First-principles data

compound & symmetry & case & method & remark & result \\
\hline
TaFe2In & Fm-3m & - & PBEsol & - & DOS within ~0.2 eV of EF 0.308 states/eV per atom; average electron speed at the Fermi level 1.843 10⁵ m/s; Hill-averaged shear modulus GH 117.1 GPa; Hill-averaged Young's modulus 298.8 GPa; c11 364.6 GPa; c12 151.0 GPa \\
La3FeBi & R3m & +2% biaxial strain in the (0001) plane & vdW-DF3-opt1 & - & DOS within ~0.2 eV of EF 0.880 states/eV per atom; strain energy per atom 7.461 meV per atom; average in-plane stress (tensile positive) 2.095 GPa \\
TaMoCN & #25 & - & LDA & - & DOS within ~0.2 eV of EF 0.115 states/eV per atom \\
MgZr3C & Pm-3m & - & PBEsol+SOC & - & DOS within ~0.2 eV of EF 0.560 states/eV per atom \\
Si5CGe4 & #160 & - & HSE06 & - & DOS within ~0.2 eV of EF 0.034 states/eV per atom \\
CaAgCuSi2 & #119 & at 1.5 GPa & r2SCAN & - & DOS within ~0.2 eV of EF 0.266 states/eV per atom \\
ZrPd2Au & #139 & at 5 GPa & WC & - & DOS within ~0.2 eV of EF 0.325 states/eV per atom; average electron speed at the Fermi level 5.904 10⁵ m/s \\
PtCu2Al3 & #65 & - & HSE06 & - & DOS within ~0.2 eV of EF 0.210 states/eV per atom \\
CaCu2As2 & #164 & - & PBEsol & - & DOS within ~0.2 eV of EF 0.575 states/eV per atom; polarization-averaged intraband plasma energy 4.400 eV; ħω_p,ab 4.950 eV; ωp ∥ c 3.011 eV; direction-averaged ρλ 13.30 10⁻¹⁶ Ω m²; basal-plane ρλ 10.39 10⁻¹⁶ Ω m² \\
tungsten diphosphide & #36 & (100)-plane biaxial strain: +2% & WC & - & DOS within ~0.2 eV of EF 0.179 states/eV per atom \\
WRh2Ni & #139 & - & LDA & - & DOS within ~0.2 eV of EF 0.943 states/eV per atom; average electron speed at the Fermi level 3.159 10⁵ m/s \\
Sb3Te2 & #166 & - & r2SCAN & - & DOS within ~0.2 eV of EF 0.531 states/eV per atom \\
CdPtSn2O6 & Cmmm & at 3 GPa & PBEsol & - & DOS within ~0.2 eV of EF 0.071 states/eV per atom \\
TiZrWN3 & P-6 & on the lattice of TiNbWN3 & MS-B86bl & - & DOS within ~0.2 eV of EF 0.488 states/eV per atom \\
Sn3PbSi2 & #44 & (100) in-plane biaxial strain of +3.6%, no out-of-plane cell relaxation & BEEF-vdW & - & DOS within ~0.2 eV of EF 0.199 states/eV per atom; strain energy per atom 20.50 meV per atom; average in-plane stress (tensile positive) 2.538 GPa \\
HfRu3B & #221 & - & AM05 & - & DOS within ~0.2 eV of EF 0.568 states/eV per atom \\
Sc2AgIn & #225 & - & HSE06 & - & DOS within ~0.2 eV of EF 0.504 states/eV per atom; average electron speed at the Fermi level 4.024 10⁵ m/s \\
Zr3NbGa2N2 & #156 & with the lattice vectors of Ti3NbGa2N2 & r2SCAN & - & DOS within ~0.2 eV of EF 0.394 states/eV per atom \\
CaLa2Te3 & #164 & - & HSE03 & - & DOS within ~0.2 eV of EF 0.359 states/eV per atom \\
Fe2Co3Ge & #164 & [0001] axis strained uniaxially by -1% & r²SCAN+rVV10 & - & DOS within ~0.2 eV of EF 0.241 states/eV per atom; DOS spin polarization near EF 21.65 %; largest local spin magnetic moment μ_spin 3.138 μB; strain energy per atom 1.374 meV per atom; σ_uniaxial (tensile > 0) -3.751 GPa \\
CaRh3Ga2 & #191 & with the lattice vectors of LaRh3Ga2 & mBEEF & doubtful & DOS within ~0.2 eV of EF 0.505 states/eV per atom \\
Ta2V2WMn & #99 & - & r²SCAN+rVV10 & - & DOS within ~0.2 eV of EF 0.750 states/eV per atom \\
B2 ruthenium aluminide & #221 & [111] axis strained uniaxially by -1.5% & PBEsol & - & DOS within ~0.2 eV of EF 0.764 states/eV per atom; average electron speed at the Fermi level 5.739 10⁵ m/s; polarization-averaged intraband plasma energy 7.943 eV; ħω_p,ab 7.915 eV; ωp ∥ c 7.998 eV; direction-averaged ρλ 5.497 10⁻¹⁶ Ω m² \\
ScNbCo4 & #216 & (110)-plane biaxial strain: -1% & HSE06 & - & DOS within ~0.2 eV of EF 0.666 states/eV per atom; strain energy per atom 2.563 meV per atom; average in-plane stress (tensile positive) -3.348 GPa \\
MoIr3 & P63/mmc & -1.2% biaxial strain in the (11-20) plane & WC & - & DOS within ~0.2 eV of EF 0.586 states/eV per atom \\
Ti3Ir2Ga3 & #189 & - & r2SCAN & - & DOS within ~0.2 eV of EF 0.319 states/eV per atom \\
Zn2Cu & #129 & - & vdW-DF-cx & - & DOS within ~0.2 eV of EF 0.215 states/eV per atom \\
NbRuIrCo & #47 & (001) in-plane biaxial strain of +1.6%, no out-of-plane cell relaxation & rMS-RPBEl & - & DOS within ~0.2 eV of EF 0.784 states/eV per atom; average electron speed at the Fermi level 4.096 10⁵ m/s; strain energy per atom 13.45 meV per atom; average in-plane stress (tensile positive) 9.818 GPa \\
MgMoCu2 & P4/mmm & - & LDA & - & DOS within ~0.2 eV of EF 0.462 states/eV per atom; average electron speed at the Fermi level 5.582 10⁵ m/s \\
TaNi & #129 & - & HISS & - & DOS within ~0.2 eV of EF 0.375 states/eV per atom; average electron speed at the Fermi level 6.094 10⁵ m/s \\
D1a WNi4 & - & [100] axis strained uniaxially by +2% & OFR2 & - & DOS within ~0.2 eV of EF 0.902 states/eV per atom; strain energy per atom 2.472 meV per atom; σ_uniaxial (tensile > 0) 3.937 GPa \\
MoCo & #123 & (001)-plane biaxial strain: +1% & LDA & - & DOS within ~0.2 eV of EF 0.674 states/eV per atom; average electron speed at the Fermi level 5.020 10⁵ m/s; strain energy per atom 3.881 meV per atom; average in-plane stress (tensile positive) 5.041 GPa \\